Calculated properties

At the DFT-PBEsol level, S-doped Cu Σ5 (210)[001] symmetric tilt grain boundary (fcc) (one solute atom per 0.86 nm²) (remark: only its sign in r2SCAN was checked against measurements) shows a change in ideal work of separation per segregant atom, Rice-Wang thermodynamic model, segregant remaining at its as-fractured site (negative if embrittling) of -1.13 eV.
According to DFT (r2SCAN), S solute at the Σ9(221)[1-10] STGB in bcc Mo (one solute atom per 0.89 nm²) (remark: only its sign was checked against measurements) has a Rice-Wang change in cleavage work per impurity atom (negative when embrittling), impurity at its minimum-energy site on either cleaved surface of -1.83 eV and a change in work of separation per unit area (solute at its most stable site on either fracture surface) of -0.33 J m-2.
At the DFT-PBEsol level, Sc segregated at the Σ7 (21-30)[0001] symmetric tilt grain boundary in hcp Ru (one solute atom per 0.61 nm²) (remark: only its sign in r2SCAN was checked against measurements; the host has moments that may be an artifact) shows a Rice-Wang change in cleavage work per impurity atom (negative when embrittling), impurity at its minimum-energy site on either cleaved surface of -0.41 eV.